SrSiF6 (R-3) | PBE0 | total magnetic moment per atom: 0.00 μB/atom
NaHgAs (I4/mmm) | r²SCAN+rVV10 | total magnetic moment per atom: 0.00 μB/atom
La2Yb2Te5 (P-4m2, No. 115) | r²SCAN+rVV10 (remark: the magnetic order is undecided) | total magnetic moment per atom: 0.03 μB/atom
Ta4MnFe2Co3Si2 (Amm2, No. 38) | r²SCAN (remark: the magnetic order is undecided) | total magnetic moment per atom: 0.00 μB/atom
Ba2MnF7 (Cc, No. 9) | r²SCAN+U | total magnetic moment per atom: 0.00 μB/atom
U2VIr3 (P63/mmc) | r²SCAN (remark: the magnetic order is undecided) | total magnetic moment per atom: 0.72 μB/atom
K2Ba3Nb2Re2O13 (Cmcm) | r²SCAN | total magnetic moment per atom: 0.00 μB/atom
magnesium selenide (I-43d, No. 220) | r²SCAN | total magnetic moment per atom: 0.00 μB/atom
MgMnScO4 (C2/c, No. 15) | r²SCAN+U | total magnetic moment per atom: 0.00 μB/atom
Ca2TiVN4 (R-3m, No. 166) | r²SCAN (remark: the magnetic order is undecided) | total magnetic moment per atom: 0.00 μB/atom
Nd3TiSb5 (P6_3/mcm, No. 193) | r²SCAN+rVV10 (remark: 4f moments left out) | total magnetic moment per atom: 0.00 μB/atom
Mn5Al8 (I-43m, No. 217) | r²SCAN | total magnetic moment per atom: 0.00 μB/atom
HfWO5 (P-1, No. 2) | r²SCAN+rVV10 | total magnetic moment per atom: 0.00 μB/atom
α-quartz SiO2 (P3221) | r²SCAN | total magnetic moment per atom: 0.00 μB/atom
AgZn2InSe4 (P-3m1, No. 164) | r²SCAN+rVV10 | total magnetic moment per atom: 0.00 μB/atom
LaAg5In2 (Cm, No. 8) | r²SCAN | total magnetic moment per atom: 0.00 μB/atom